Compound & Case & Method & Remark & log10 of the relative uptake rate on Co(0001) versus SiO$_2$ at 350 °C \\
\hline
bare Co(0001) as against amorphous SiO$_2$ with 4.1 × 10¹⁴ OH/cm² & initial uptake of bis(cyclopentadienyl)dihydridomolybdenum with no inhibitor, precursor gas at 10 Pa & transition-state theory on optB88-vdW//r2SCAN+rVV10 (no better than guessing on published processes) & r2SCAN+rVV10 missed its lab check on sticking probabilities; first steps on ideal surfaces, not a film's selectivity; one patch of a glass that a learned potential made; the slab has a lower form; this approach missed its lab check on selectivity; uptake on Co(0001) may be too high; uptake on SiO2 may be too high & 3.4 \\